Simulation summary

Crystal & Space group & Case & Method & Remark & Result \\
\hline
α-gallium(III) nitride & - & -2% biaxial strain in the (10-10) plane & DFT (r2SCAN) & - & energy relative to the unstrained cell 11.73 meV/atom; mean in-plane stress, positive in tension -8.312 GPa \\
Bi₂Se₃ (bismuth(III) selenide) & No. 11 & -4.5% biaxial strain in the (100) plane, other dimensions held & r2SCAN+SOC & - & energy relative to the unstrained cell 31.85 meV/atom; mean in-plane stress, positive in tension -3.918 GPa \\
ordered Cs₀.₅Li₀.₅I & No. 129 & +3% uniaxial strain along [001] & DFT (r2SCAN) & - & energy relative to the unstrained cell 2.519 meV/atom; uniaxial stress, positive in tension 0.605 GPa \\
KNa₂LaI₆ (potassium sodium lanthanum iodide) & No. 146 & +1.5% biaxial strain in the (0001) plane & r2SCAN+D3(BJ) & - & energy relative to the unstrained cell 1.130 meV/atom; mean in-plane stress, positive in tension 0.286 GPa \\
WMo₂Se₂Te₄ & No. 187 & -1.5% biaxial strain in the (0001) plane & DFT (LDA) & - & energy relative to the unstrained cell 6.546 meV/atom; mean in-plane stress, positive in tension -2.981 GPa \\
Cs2HgGeSe4 & I-42m & -3.6% uniaxial strain along [110] & DFT (r2SCAN) & - & energy relative to the unstrained cell 2.282 meV/atom; uniaxial stress, positive in tension -0.614 GPa \\
SiTe₂ (silicon ditelluride) & No. 72 & -1.5% biaxial strain in the (001) plane & r2SCAN+D3(BJ) & - & energy relative to the unstrained cell 1.346 meV/atom; mean in-plane stress, positive in tension -0.436 GPa \\
tetragonal PTO & No. 99 & +4.5% biaxial strain in the (110) plane, other dimensions held & MACE-MPA-0 (machine-learned potential) & doubtful: it relaxed to a cell whose proportions differ from the given one's by over 8% & energy relative to the unstrained cell 30.58 meV/atom; mean in-plane stress, positive in tension 6.784 GPa \\